First-principles data

- SrPd3Sn2 (P6/mmm, no. 191): r2SCAN meta-GGA interband imaginary permittivity ε″ at 0.5 eV 58, interband imaginary permittivity ε″ at 0.75 eV 38, interband imaginary permittivity ε″ at 1 eV 18, interband imaginary permittivity ε″ at 1.25 eV 14, interband imaginary permittivity ε″ at 1.5 eV 14, interband imaginary permittivity ε″ at 2 eV 12